First-principles data

With r2SCAN+SOC, we obtain for a neutral Ru monovacancy (V_{Ru}) (site 2 of 3) in intermetallic Ta2Ru5Al3 (space group No. 2) (30-atom supercell, referenced to the pure elements) (remark: doubtful: it includes the strain energy of another functional's geometry) an E_form of 2.82 eV.
Calculations on a Pd substitutional on Pt (Pd_{Pt}) in intermetallic Pt2CuIn4 (space group No. 166) (1 out of 8) with DFT (r2SCAN) yield a ΔE_sub of 0.38 eV.